Computed values

orthorhombic dicalcium germanide, B_Ge center by r²SCAN with HSE06 band edges → no-phonon line energy for electron trapping by the defect in charge state 0 0.40 eV, Franck–Condon shift for electron capture at charge 0 0.18 eV, avg. phonon energy (e⁻ capture at q = 0) 23 meV, lower bound on the Huang–Rhys factor S for electron capture in charge state 0 7.9, classical electron capture barrier for charge state 0 0.07 eV